* CuPtY2 in Amm2, no. 38, in the La2PtCu lattice: HSE06 hybrid DFT DOS near E_F (about ±0.2 eV) 0.576 states/eV per atom, Fermi velocity averaged over the Fermi surface 4.167 10⁵ m/s
* SnCd2SiP4 in I-4, no. 82: HSE06 hybrid DFT calculated electronic band gap 2.0 eV
* AlYO3 in R-3, no. 148: DFT-LDA E_f -3.6 eV/atom [observed: AlYO3 (perovskite, Pnma): formation enthalpy = -1813.4 kJ/mol (298 K)]
* GaCrS3 in Cmc2_1, no. 36: optB88-vdW+U total magnetic moment per atom 0.6 μB per atom